Calculations on hexagonal Au<sub>3</sub>Cs<sub>2</sub>O<sub>8</sub>Si<sub>4</sub> (space group P6/mmm, hexagonal) with r²SCAN yield a bulk modulus of 37 GPa.
With r2SCAN+U with independent particles and HSE06's gap, at 589 nm, we obtain for Li15CuNi4(PO4)8 (space group P1) (gap: HSE06, wavelength: 589, thickness: 500) a refractive index at 589 nm, if that lies below the direct gap of 1.62 and a birefringence at 589 nm, if that lies below the direct gap of 0.033.
With r²SCAN, we obtain for rhombohedral AlGa<sub>3</sub>O<sub>6</sub> (space group R-3, rhombohedral) a net magnetic moment of 0.00 μB/atom.
Calculations on monoclinic Cu<sub>9</sub>Ga<sub>2</sub>IrNi<sub>2</sub>Pt<sub>2</sub> (space group P2/m, monoclinic) with r2SCAN+rVV10 yield a shear modulus of 66 GPa and a Young's modulus of 177 GPa.
Calculations on the (111) face of tetragonal HfO<sub>8</sub>Zr<sub>3</sub> (space group P-42m, tetragonal) with r²SCAN yield a surface energy of 1.31 J/m2.
Calculations on orthorhombic BGeNi<sub>4</sub> (space group Pnma, orthorhombic) with r²SCAN yield a density of 8.64 g/cm³, an energy above competing phases of 22 meV/atom, a cohesive energy of 5.04 eV/atom and a states at Fermi level of 0.53 per eV per atom.
Calculations on rhombohedral Rb<sub>2</sub>STe (space group R3m, rhombohedral) with r2SCAN+rVV10 yield a volume of 39.1 Å³/atom.
With r²SCAN, we obtain for cubic AlGaNi (space group F-43m, cubic) a bulk modulus of 125 GPa.
With HSE, we obtain for trigonal KNaP<sub>2</sub>Zn<sub>2</sub> (space group P-3m1, trigonal) a computed band gap of 1.89 eV.
With r²SCAN, we obtain for monoclinic BiO<sub>3</sub>Sc a net magnetic moment of 0.00 μB/atom.
With HSE, we obtain for tetragonal AlINiO<sub>6</sub> (space group P4<sub>2</sub>nm, tetragonal) a computed band gap of 3.18 eV.
With r²SCAN, we obtain for Pd20Sn13 (space group C2) a volume of 17.6 Å³/atom.
Calculations on the (110) face of cubic GeO<sub>6</sub>SeTe (space group P2<sub>1</sub>3, cubic) with r2SCAN+rVV10 yield a surface energy of 1.01 J/m2.
With r²SCAN, we obtain for trigonal NO<sub>2</sub>Ti<sub>6</sub> (space group P-31m, trigonal) a density of 5.08 g/cm³, an energy above competing phases of 23 meV/atom, a cohesive energy of 6.07 eV/atom and a states at Fermi level of 0.67 per eV per atom.
With r²SCAN, we obtain for MgZnGaSbN4 (space group Pc) a volume of 12.7 Å³/atom.
With r²SCAN, we obtain for monoclinic Al<sub>3</sub>Fe<sub>10</sub>Pd<sub>17</sub> (space group C2, monoclinic) a largest atomic moment of 3.34 μB, a magnetisation of 0.98 T, a size of the spin polarisation at Fermi level of 50 % and a lead of parallel spins over the best other order of 33 meV per magnetic atom.
Calculations on the (111) face of orthorhombic Ni<sub>3</sub>Sc (space group Pmc2<sub>1</sub>, orthorhombic) with r²SCAN yield a surface energy of 2.13 J/m2.
Calculations on cubic CoFeGaGe (space group F-43m, cubic) with r²SCAN yield a formation energy of 0.05 eV/atom.
With r2SCAN+rVV10, we obtain for double perovskite La<sub>2</sub>MgO<sub>6</sub>Sn a formation energy of -3.15 eV/atom.
Calculations on CsNaSn2O3 (space group R32) with HSE06 with spin-orbit coupling yield a computed band gap of 2.32 eV.
With HSE, we obtain for trigonal O<sub>6</sub>SrTa<sub>2</sub> (space group P-31m, trigonal) a net magnetic moment of 0.00 μB/atom.
With r2SCANh, we obtain for rhombohedral PtSe<sub>4</sub>Sr<sub>5</sub> (space group R-3m, rhombohedral) a net magnetic moment of 0.00 μB/atom.
Calculations on MgAs2O5 (space group P-1) with r²SCAN yield a bulk modulus of 45 GPa.
With r²SCAN, we obtain for rhombohedral Ag<sub>3</sub>O<sub>12</sub>PbRu<sub>4</sub> (space group R3m, rhombohedral) a largest atomic moment of 1.32 μB, a magnetisation of 0.02 T, a size of the spin polarisation at Fermi level of 15 % and a lead of parallel spins over the best other order of -94 meV per magnetic atom.